DFT results

* tetragonal CaPtPdAl2 (space group P4/nmm), neutral Al-on-Pt antisite defect (AlPt), 40-atom simulation cell, with respect to the elemental phases: HSE06 (remark: doubtful: it includes the strain energy of another functional's geometry) defect formation energy 2.63 eV
* Ga4Al3As7 (space group Imm2), neutral Al interstitial, 28-atom cell, from the pure elements: MS1 (remark: doubtful: it includes the strain energy of another functional's geometry) defect formation energy 3.66 eV